DFT results

| compound | symmetry | case | functional | remark | result |
|---|---|---|---|---|---|
| Rb3Pa2S5Br2 | I4/mmm | - | r2SCAN+rVV10 | - | states at Fermi level 0.93 per eV per atom; unenhanced Sommerfeld coefficient 26.3 mJ/(mol K²) |
| K₂LiMnP₂ | Ibam, #72 | - | r2SCAN+SOC | - | orbital moments (spins along b, Mn) 0.003 μB; orbital moments (spins along c, Mn) 0.005 μB |
| CaGa₂Sb₂O₇ | R32, #155 | - | r2SCAN | - | rms displacement along one axis at 0 K (Ca) 0.050 Å; rms displacement along one axis at 0 K (Ga) 0.040 Å; rms displacement along one axis at 0 K (Sb) 0.038 Å; rms displacement along one axis at 0 K (O) 0.066 Å |
| PtV₄S₈ | P6₃/mmc, #194 | - | r2SCAN+SOC | - | magnetic anisotropy constant -0.25 MJ/m³; magnetic anisotropy energy -0.34 meV per magnetic atom |
| ferroelectric orthorhombic ZrO₂ | - | Ru replacing Zr (Ru_Zr), at the chemical potential limit most favorable to the defect | r2SCAN with HSE06 band edges | - | formation energy with Fermi level at valence band top (charge -4) 17.04 eV |
| AlVO₄ | P1̄, #2 | vanadium on the Al site, Wyckoff 2i, x = 0.25, y = 0.8, z = 0.09, growth conditions giving the defect its lowest formation energy | r2SCAN with HSE06 band edges | - | formation energy with Fermi level in mid gap -0.08 eV |
| C₆H₅K₂NaO₇ | P1̄, #2 | F replacing O (F_O), Wyckoff position 2i (0.41, 0.09, 0.2) | r2SCAN+rVV10 with HSE06 band edges | further charges may be stable | zero phonon line (electron capture at charge +1) 3.42 eV |
| R-3c InF3(01-12) on P-3m1 Mg3Nb6O11(0001) | - | - | r2SCAN+rVV10 | - | interface dipole 0.84 eV |
| BaZnSnS4 | Fdd2 | - | r2SCAN+rVV10 and r2SCAN | - | hole polaron mass 2.5 m_e |
| Cu2Hg0.25Fe0.75GeS4 | I-42m | random alloy | r2SCAN | - | net spin moment 0.00 μB/atom |
| CaCo₂P₂ | I4/mmm, #139 | - | r2SCAN+SOC | - | magnetic anisotropy constant -0.46 MJ/m³; magnetic anisotropy energy -0.10 meV per magnetic atom |
| AuZn₆Ga | P1̄, #2 | 197Au Mössbauer spectroscopy | r2SCAN | - | quadrupole splitting (Au) 2.77 mm/s; field gradient Vzz (Au) 26.1 ×10²¹ V/m²; field gradient's asymmetry (Au) 0.09 |